At the r2SCAN+rVV10 level, AgTa<sub>35</sub>Te<sub>5</sub>Se<sub>5</sub> (P4, No. 75) shows a ρ of 13.50 g cm⁻³, an energy relative to competing phases of 42 meV/atom, a cohesive energy of 7.20 eV/atom and a density of states at the Fermi level of 0.66 per eV per atom.
According to DFT (r2SCAN), IrMoB (P6<sub>3</sub>mc, No. 186) has a ρ of 13.52 g cm⁻³, an energy relative to competing phases of 217 meV/atom, a cohesive energy of 6.53 eV/atom and a density of states at the Fermi level of 0.26 per eV per atom.